crystal & symmetry & case & theory & remark & V/N [Å³/atom] \\
\hline
Bi2S2Se & Pnnm & - & r2SCAN & - & 30.1 \\
NbFe2Ni & P4/mmm & at 2.5 GPa & PBEsol & - & 11.9 \\
CsAuS3 & C2/c & - & PBEsol & - & 27.9 \\
HfTiMnNi & P4mm & - & OFR2 & - & 14.2 \\
LaHgHfAs3 & P21/m & - & optB88-vdW & - & 24.0 \\
Ca3AlO & Pm-3m & uniaxial [110] strain of -1% & HSE06 & doubtful: the k-mesh, or the interpolation on it, may be too coarse & 22.5 \\
ordered Mg0.5Hg0.5Te & Pmn21 & - & PBEsol & - & 33.9 \\
Ag2CuTaTe4 & P-42m & at 3 GPa & LDA & - & 25.5 \\